A surface Ir atom (bonded to O and 9 Ir, and to Mg of the adsorbate; 1.3 Å below the adsorbate-free surface's top heavy atom) beside intact adsorbed MgCp2 on 0.25 ML O(fcc)/Ir(111)-(2×2) (areal coverage of 0.98 per square nanometer) was studied in r2SCAN ΔSCF on r2SCAN+rVV10 geometries (remark: its lab check passed, but had no case like this; partly dissociated, with a bond stretched by over 18%), where its Ir 4f7/2 BE (vs. E_F, one-point calibration to experiment) equals 60.63 eV, its ΔE_B(Ir 4f7/2) relative to the substrate line equals -0.18 eV, its initial-state part of BE(Ir 4f7/2) − BE(substrate Ir 4f7/2) equals -0.28 eV and its final-state relaxation term in BE(Ir 4f7/2) − BE(substrate Ir 4f7/2) equals 0.10 eV.